Calculated properties

Compound, Space group, System, Method, Remark, Theoretical band gap E_g [eV], observed
YSc2N3, Immm, -, mBJ, -, 1.0, -
TaWCo6, P-6m2, +1.2% uniaxial strain along [11-20], DFT (PBEsol), -, 0.0, -
Na2CuLaCl6, Fm-3m, at 2 GPa, DFT (PBEsol), -, 1.2, -
Bi5SbSe9, -, 2D sheet, HSE06@PBE, -, 1.3, -
Ag2PdH4, I4/mmm, on the lattice of K2PdH4, DFT (PBEsol), -, 0.0, -
ZnBi2Te4, -, sheet, GLLB-SC, -, 1.1, -
3C-SiC, F-43m, +3% uniaxial strain along [110], HSE06@PBE, -, 2.0, "unstrained SiC (β (cubic, diamond-type), F-43m): band gap = 2.2 eV"
ZrMoS4, -, "2D sheet, +2.4% biaxial strain in its plane", DFT (PBEsol), doubtful: the gap is so narrow that the bands may be crossed or inverted, 0.0, -